Simulation summary

crystal & symmetry & functional & ρ [g/cc] & formation energy ΔE_cp relative to the most competing phases [meV atom⁻¹] & cohesive energy of the solid [eV per atom] \\
\hline
BaAlRhO4 & R-3m & r2SCAN meta-GGA & 5.41 & 123 & 5.53 \\